{"formula": "wurtzite GaN", "sg": "P63mc", "case": "Mn on Ga's site next to O on N's site, charge +1, spin 2, about Cs symmetry, nucleus: Ga with 4 N at 1.94 to 1.97 Å, 3.18 Å from the atom with the most spin, mean of 2 alike", "xc": "HSE06", "remark": "the isotropic part lacks core polarization", "principal ⁶⁹Ga hyperfine value (smallest in size) [MHz]": 15.4, "principal ⁶⁹Ga hyperfine value (middle in size) [MHz]": 15.7, "principal ⁶⁹Ga hyperfine value (largest in size) [MHz]": 19.2}